First-principles data

Task: estimate the HSE06//r²SCAN+rVV10 result for the reaction HBr(g) → HBr(surface, split or whole) on initially pristine wurtzite ZnO(10-10) with HBr adsorbed at 4.5 nm⁻² (1.34 nm² supercell) (remark: not checked against measurements).
Answer: integral reaction energy at this coverage, averaged from zero coverage -2.22 eV and mean differential reaction energy over the coverage step from 3.0 per nm² to this coverage -2.03 eV

Q: What does HSE06 give for a Si dangling bond (backed by three Si) near the interface of nitrided SiO2 on Si(001) (1.4 Å into the Si from interface 1) (remark: one site in one model; this method failed its lab check)?
A: The defect level (0/-1) above EV of silicon is 0.82 eV, the (0/-1) charge transition level below the CBM of Si is 0.31 eV, the ε(0/-1) − E_VBM, a-SiO2 is 4.63 eV and the (0/-1) charge transition level below the CBM of amorphous SiO2 is 2.84 eV.

Task: estimate the r2SCAN result for the N_O defect in a-In-Ga-Zn-O with a cation ratio of In:Ga:Zn = 1:2:1 (where the host O had bonds of 1.84 Å to Ga, 1.92 Å to Zn and 2.10 Å to In) (remark: a learned potential made the glass; not checked against measurements, and a related check on crystals missed; a single hole may be bound too weakly; one site in one model; includes a lasting rearrangement of the glass).
Answer: E_CBM - E(0/-) 0.20 eV and acceptor ionization energy (0/-) 1.47 eV

Q: What does transition-state theory on optB88-vdW//r²SCAN+rVV10 (no better than guessing on published processes) give for the initial uptake of tetrakis(dimethylamido)titanium with no inhibitor on OH-terminated Cu2O(100) (5.6 bridging groups per nm², a model for native Cu oxide) relative to OH-terminated amorphous SiO2 (4.1 groups per nm²) (10 Pa precursor partial pressure) (remark: r2SCAN+rVV10 missed its lab check on sticking probabilities; first steps on ideal surfaces, not a film's selectivity; one patch of a glass that a learned potential made; the slab has a lower form; this approach missed its lab check on selectivity; uptake on SiO2 may be too high)?
A: The log₁₀(r(oxidised Cu)/r(SiO2)), T = 150 °C is 0.0, the log₁₀(r(oxidised Cu)/r(SiO2)), T = 250 °C is -0.1 and the log₁₀(r(oxidised Cu)/r(SiO2)), T = 350 °C is -0.8.